Computed values

When rhombohedral cadmium chloride (CdCl$_{2}$) (R$\bar{3}$m) is calculated with revPBE (remark: it relaxed far from the starting structure; the highest polar mode's), the TO phonon frequency at Γ is 199 cm-1.
When tetragonal WOCl$_{4}$ (I4) is calculated with r2SCAN0 (remark: the highest polar mode's), the TO phonon frequency at Γ is 903 cm-1.